Computed values

According to DFT-PBEsol, Ba3Si2GeO9 [R-3m] has an elastic Debye temperature of 532.5 K.
According to DFT-HSE06, Ag3 Al1 Ga2 S6 [P31m] has an elastic Debye temperature of 291.0 K.
According to DFT-PBEsol, Al5 Ga2 N7 [C2/m] has an elastic Debye temperature of 999.9 K.
According to DFT-PBEsol, Cu3 Pt1 [Fmmm] has an elastic Debye temperature of 312.0 K.
At the DFT-r2SCAN level, Ga1 Ge2 Sb1 [I$\bar{4}$2d] shows an elastic Debye temperature of 302.7 K.
At the SevenNet-0 (machine-learned potential) level, Al2 Ga3 P3 Sb2 [Imm2] shows an elastic Debye temperature of 285.3 K.
According to DFT-r2SCAN, Ir5 Nb1 [P2/m] has an elastic Debye temperature of 440.3 K.
At the DFT-PBEsol level, YAlCO [P63mc] shows an elastic Debye temperature of 666.8 K.
At the DFT-PBEsol level, Mg1 Zn2 Zr1 [P4/mmm] shows an elastic Debye temperature of 337.5 K.
At the PET-OMat-S (machine-learned potential) level, Ni3Fe3Cu2 [Cmmm] shows an elastic Debye temperature of 429.0 K.
According to DFT-PBEsol, Ca1 Ir1 Mg2 [Cmcm] has an elastic Debye temperature of 283.7 K.
According to PET-OMAD-S (machine-learned potential), Sn6Te2Se3 [C2] has an elastic Debye temperature of 163.4 K.
At the DFT-PBEsol level, As2 Pd8 Sn1 [P$\bar{1}$] shows an elastic Debye temperature of 270.1 K.
At the MACE-MPA-0 (machine-learned potential) level, Si3 Ti2 V2 [C2/m] shows an elastic Debye temperature of 526.2 K.
At the DFT-PBEsol level, WInO4 [Cmmm] shows an elastic Debye temperature of 451.4 K.
According to DFT-r2SCAN, Au1 Ca2 Ir2 Ru1 [C2/m] has an elastic Debye temperature of 282.9 K.